DFT results

At the RPBE on r2SCAN geometries level, vacancy-assisted Au migration in niobium diboride (NbB2) (No. 191) (substitutional on the Nb site, paired with V_Nb) (remark: the same calculation in r2SCAN missed its lab check) shows an activation energy of diffusion at a fixed vacancy concentration of 4.63 eV.

At the r2SCAN level, Au interstitial migration in cubic yttrium(III) oxide (path: the lowest for long-range travel, charge +1) (remark: it may have changed its form; not checked against measurements) shows an Em at -2% biaxial (001) in-plane strain, most favourable orientation of 0.618 eV and an Em at +2% biaxial (001) in-plane strain, most favourable orientation of 0.578 eV.